formula, symmetry, system, method, result
MgCo2Al, P4/mmm, -, r²SCAN, shear modulus 82.5 GPa; Young's modulus E 190 GPa; lateral contraction ratio ν 0.15; ρ 5.41 g/cm3; bulk modulus −V(∂P/∂V) 90.7 GPa; universal anisotropy 0.51
LaAu2As2, I4/mmm, -, r²SCAN, imaginary part of the interband dielectric function at 0.5 eV 43; imaginary part of the interband dielectric function at 0.75 eV 31; imaginary part of the interband dielectric function at 1 eV 20; imaginary part of the interband dielectric function at 1.25 eV 13; imaginary part of the interband dielectric function at 1.5 eV 11; imaginary part of the interband dielectric function at 2 eV 17
Y3Pt7Cu2, R-3m, -, r²SCAN, volume 17.7 Å3/atom
Mo3S3Br, R-3, -, r²SCAN, N(EF) 0.63 per eV per atom
Li2CaNbF8, I-4, -, r²SCAN, niobium 4d occupation number per atom 2.5; VBM-referenced center of mass of the occupied Nb 4d partial DOS -5.37 eV; fluorine 2p occupation number per atom 5.7; VBM-referenced center of mass of the occupied F 2p partial DOS -6.12 eV
K2Sn5Cl12, C2/m, Sn-119 Moessbauer spectrometry, r2SCAN+rVV10, mean IS (vs. CaSnO3 or SnO2) 3.86 mm/s
potassium lead chloride, P21/c, -, r2SCAN+rVV10 shifted to the HSE06 gap, "refractive index at 589 nm for light polarized along b 2.08; refractive index (589 nm, 20° from c) 2.08; real part of the refractive index at 589 nm with the electric field 20° off the a axis 2.09"
MnCoAs, Pnma, -, r²SCAN, elastic constant C11 142 GPa; elastic constant C12 37.5 GPa; elastic constant C13 45.9 GPa; elastic constant C22 168 GPa; elastic constant C23 65.5 GPa; elastic constant C33 236 GPa